Q: What does r²SCAN+rVV10 with HSE06 band edges give for Mg on Cu's site in Cu6NbVTe8 in P-42m (site 2f at 0.5 0 0.5)?
A: The zero phonon line (hole capture at charge -1) is 0.85 eV, the relaxation energy (hole capture at charge -1) is 0.05 eV, the emission peak if radiative (hole capture at charge -1) is 0.80 eV and the emission width at 300 K (hole capture at charge -1) is 0.12 eV.

Q: What does r²SCAN with HSE06 band edges give for a Mg-on-Sc substitution (Mg_Sc) in ScAl3N4 in Cm, No. 8?
A: The zero phonon line (electron capture at charge 0) is 3.85 eV, the relaxation energy (electron capture at charge 0) is 0.56 eV, the mean phonon energy (electron capture at charge 0) is 73 meV, the lower bound on the Huang Rhys factor (electron capture at charge 0) is 7.6, the classical barrier to nonradiative capture (electron capture at charge 0) is 4.89 eV and the emission peak if radiative (electron capture at charge 0) is 3.30 eV.